Crystal; System; Method; Remark; Result
subsurface interstitial Cl under the Si-terminated tetragonal MoSi2(112) surface; 1.2 Cl atoms/nm², most stable site up to 2.15 Å deep; rev-vdW-DF2; "a host atom moved far off its site; metastable, as a structure with a displaced host atom lies over 1 eV lower"; "vertical position of Cl above the clean surface's outermost atoms -1.99 Å; distance from the chlorine atom to its nearest molybdenum neighbor 2.27 Å; distance from the chlorine atom to its nearest silicon neighbor 2.32 Å; atoms-in-molecules (AIM) charge of chlorine -0.79 e"
Cl substituting for one Ru atom in the first layer of the Ru(0001) surface; Cl moves off-site on relaxation; rev-vdW-DF2; -; "vertical position of Cl above the clean surface's outermost atoms 1.68 Å; Cl offset from the lattice site 2.22 Å; distance from the chlorine atom to its nearest ruthenium neighbor 2.37 Å; atoms-in-molecules (AIM) charge of chlorine -0.44 e; max. host atom displacement 0.09 Å"
Cl-doped ferromagnetic Ni(100) (one Ni site substituted, 3.4 Å below the surface); -; rev-vdW-DF2; -; "vertical position of Cl above the clean surface's outermost atoms -3.74 Å; Cl offset from the lattice site 0.29 Å; distance from the chlorine atom to its nearest nickel neighbor 2.32 Å; atoms-in-molecules (AIM) charge of chlorine -0.49 e; change in the slab's magnetic moment -1.1 μB; max. host atom displacement 0.12 Å"
substitutional Cl at a site 5.2 Å below the Rh(110) surface; -; rev-vdW-DF2; -; "vertical position of Cl above the clean surface's outermost atoms -4.76 Å; Cl offset from the lattice site 0.47 Å; distance from the chlorine atom to its nearest rhodium neighbor 2.31 Å; atoms-in-molecules (AIM) charge of chlorine -0.33 e; max. host atom displacement 0.14 Å"
Cl in place of one Si atom 2.6 Å below the Si/Ti-terminated Ti5Si3(0001) surface; -; rev-vdW-DF2; -; "vertical position of Cl above the clean surface's outermost atoms -2.64 Å; Cl offset from the lattice site 0.15 Å; distance from the chlorine atom to its nearest titanium neighbor 2.52 Å; atoms-in-molecules (AIM) charge of chlorine -1.10 e; max. host atom displacement 0.10 Å"
Cl_Cu in Cu(110) (site depth 2.5 Å); -; rev-vdW-DF2; -; "vertical position of Cl above the clean surface's outermost atoms -2.63 Å; Cl offset from the lattice site 0.15 Å; distance from the chlorine atom to its nearest copper neighbor 2.47 Å; atoms-in-molecules (AIM) charge of chlorine -0.55 e; max. host atom displacement 0.17 Å"
substitutional Cl on one Al site 5.4 Å below the Al-terminated Al3Ti(110) surface; -; rev-vdW-DF2; -; "vertical position of Cl above the clean surface's outermost atoms -5.30 Å; Cl offset from the lattice site 0.06 Å; distance from the chlorine atom to its nearest titanium neighbor 2.77 Å; distance from the chlorine atom to its nearest aluminum neighbor 2.78 Å; atoms-in-molecules (AIM) charge of chlorine -0.95 e; max. host atom displacement 0.19 Å"
Cl_Si in the topmost plane of tetragonal WSi2(112) (Si termination); Cl moves off-site on relaxation; rev-vdW-DF2; metastable, as the impurity lies lower away from the site; "vertical position of Cl above the clean surface's outermost atoms 0.99 Å; Cl offset from the lattice site 1.53 Å; distance from the chlorine atom to its nearest tungsten neighbor 2.41 Å; atoms-in-molecules (AIM) charge of chlorine -0.56 e; max. host atom displacement 0.30 Å"
substitutional Cl at a top-layer Si site of the Si-terminated NiSi2(111) surface; Cl moves off-site on relaxation; rev-vdW-DF2; metastable, as the impurity lies lower away from the site; "vertical position of Cl above the clean surface's outermost atoms 0.88 Å; Cl offset from the lattice site 1.06 Å; distance from the chlorine atom to its nearest nickel neighbor 2.46 Å; distance from the chlorine atom to its nearest silicon neighbor 2.90 Å; atoms-in-molecules (AIM) charge of chlorine -0.51 e; max. host atom displacement 0.16 Å"
stepped Mo(321) with one Mo atom at a depth of 0.7 Å replaced by Cl; Cl moves off-site on relaxation; rev-vdW-DF2; "run without spin, though it may be magnetic; metastable, as the impurity lies lower away from the site"; "vertical position of Cl above the clean surface's outermost atoms 1.08 Å; Cl offset from the lattice site 2.06 Å; distance from the chlorine atom to its nearest molybdenum neighbor 2.49 Å; atoms-in-molecules (AIM) charge of chlorine -0.63 e; max. host atom displacement 0.11 Å"